First-principles data

r2SCAN+U run on LiMnO2 [C2/c] finished: crystal density = 4.22 g/cm^3; vs measured: LiMnO2 (orthorhombic, Pmmn): density = 4.2 g/cm³
DFT (r2SCAN) run on LuNi2 Laves phase [Fd-3m] finished: E_form = -0.46 eV atom⁻¹
DFT-PBE run on BaUHg6 [P-6m2, no. 187] finished: average volume per atom = 27.6 Å³ per atom
r2SCAN+rVV10 run on ordered InSb0.5As0.5 [P-4m2, no. 115] finished: E_form = -0.26 eV atom⁻¹